First-principles data

r²SCAN run on regular As-As bond near the Al2O3/As-terminated In0.5Ga0.5As(001) interface, 1.2 Å into the In0.5Ga0.5As from interface 2, the lower As-terminated (001) face of In0.5Ga0.5As against Al2O3, total charge 0, reaction: among the atoms of As-As + HF, a step that breaks As-H, As-As and Al-F and forms As-As, As-H, Al-O, Al-F, O-Al and Al-F (remark: one path at one site in one model; not checked against measurements) finished: E_IS relative to neutral site + HF(g) = -0.95 eV, E_FS − E(site⁰) − E(HF, gas) = -1.90 eV
HISS run on regular Ga-O bond near the interface of SiO2 on the polar faces of GaN, 0.0 Å into the GaN from interface 1, the Ga face, (0001), of GaN against SiO2, total charge 0, reaction: among the atoms of Ga-O + HF, a step that breaks Ga-O, Ga-F and O-H and forms Ga-F, Ga-O and O-H (remark: one path at one site in one model; not checked against measurements) finished: E_IS relative to neutral site + HF(g) = -1.02 eV, E_FS − E(site⁰) − E(HF, gas) = -1.71 eV